{"formula": "Y3BiN2", "sg": "#71", "xc": "r2SCAN", "density ρ [g/cc]": 6.81, "E_coh [eV atom⁻¹]": 5.63, "electronic DOS g(EF) [per eV per atom]": 0.013}
{"formula": "Pb4Zr3TiO12", "sg": "I4mm", "xc": "r²SCAN+rVV10", "density ρ [g/cc]": 7.95, "E_compound − E_competing phases [meV per atom]": 36, "E_coh [eV atom⁻¹]": 6.18}